With transition-state theory on HSE06-D3(BJ)//r2SCAN+rVV10, we obtain for the etch step (*Ge)(*Si)GeCl2 + HCl(g) → (*Si)GeCl3 + *GeH (HCl breaking the Ge-Ge back bond; once the site has reacted with 1 Cl2) on chlorine-passivated Si₀.₅Ge₀.₅(100)-2×1 surface with a single Cl bonded to every dimer atom (at the Ge that starts bonded to Cl at 2.18, Cl at 2.27, Si at 2.44 and Ge at 2.52 Å, whose 2.52 Å bond breaks, 1.22 nm² cell) (remark: r2SCAN+rVV10 missed its lab check on barriers; includes the strain of a crowded layer; one random arrangement of the alloy) a log10 of the forward rate per vacant site (s⁻¹) from the gas at a reactant partial pressure of 1 Torr and 25 °C of -21.1, a log10 of the forward rate per vacant site (s⁻¹) from the gas at a reactant partial pressure of 1 Torr and 250 °C of -10.5, a log10 of the forward rate per vacant site (s⁻¹) from the gas at a reactant partial pressure of 1 Torr and 600 °C of -4.8, a log10 of the rate constant in s⁻¹ for reaction from the adsorbed state at 25 °C of -14.7 and a log10 of the rate constant in s⁻¹ for reaction from the adsorbed state at 250 °C of -3.3.